DFT results

crystal & case & theory & remark & ¹¹⁵In quadrupole coupling C_Q (eQV_zz/h) [MHz] & quadrupole asymmetry parameter η \\
\hline
low-density a-InGaZnO$_{4}$ model with ρ = 5.53 g·cm⁻³ & In atom (bonded to 5 O; 3.72 Å from the defect) at interstitial H (charge -1; as H on metal; nearest metals In at 1.9 Å, In at 2.0 Å, In at 3.6 Å, In at 3.7 Å and In at 3.7 Å) & r²SCAN & such values missed their lab check, which had only other elements; a learned potential made the glass; usually not the lowest form at this charge & -277 & 0.59 \\